crystal & system & theory & remark & A$_{iso}$(¹⁷⁷Hf) [MHz] & dipolar ¹⁷⁷Hf hyperfine coupling constant T (A∥ = a$_{iso}$ + 2T) [MHz] \\
\hline
monoclinic hafnium oxide & complex of nitrogen incorporated on the oxygen sublattice and the lithium interstitial ($\mathrm{N_{O}}$–$\mathrm{Li_{i}}$), charge -1, spin 1/2, on the O site with 4 Hf at a mean 2.20 Å, about C1 symmetry, nucleus: Hf with 7 O at 2.05 to 2.24 Å, 3.41 Å from the atom with the most spin & PBEsol on HSE06 geometries & hardly checked against measurements for such a metal; this charge is never the stable one; the orbital term is left out, and may be large; the isotropic part lacks core polarization & 22.5 & -1.16 \\